DFT results

harmonic transition-state theory on r²SCAN+rVV10//rev-vdW-DF2 predicts that the reaction Ru(Cp)* → Ru(cyclo[CCHCHCHCH])* + H* on Ru(0001) precovered with 3.9 O per nm² (slab area 1.02 × 10⁻¹⁴ cm² per cell) (remark: the same calculation in rev-vdW-DF2 missed its lab check on clean surfaces' barriers) has a log10 k_f(200 °C) in s⁻¹ of 3.1, a log10 k_f(300 °C) in s⁻¹ of 4.6, a log10 k_f(400 °C) in s⁻¹ of 5.7 and a log10 of the reverse rate constant in s⁻¹ at 300 °C, per site at unit coverages of 9.7.